At the DFT (r2SCAN) level, a self-supporting film (orientation (111), thickness 1.45 nm) of Cu in Fm-3m (7 ML, T = 300 K, I ∥ [10-1]) (remark: not checked against measurements) shows a ballistic conductance per width (Fermi level shifted by -0.2 eV) of 21.8 G₀/nm, a ballistic conductance per width (Fermi level shifted by -0.1 eV) of 22.2 G₀/nm, a ballistic conductance per width (Fermi level shifted by +0.1 eV) of 22.7 G₀/nm and a ballistic conductance per width (Fermi level shifted by +0.2 eV) of 22.6 G₀/nm.